Calculated properties

detailed balance with unit sticking on optB88-vdW//rev-vdW-DF2 gives SiH2F2 on the (110) surface of molybdenum (remark: the same calculation in rev-vdW-DF2 missed its lab check on binding energies; some starts fell apart, so it may be short-lived) a log10 of the desorption rate constant in s⁻¹ (200 °C) of -4.1, a log10 of the desorption rate constant in s⁻¹ (300 °C) of -0.5 and a log10 of the desorption rate constant in s⁻¹ (400 °C) of 2.0.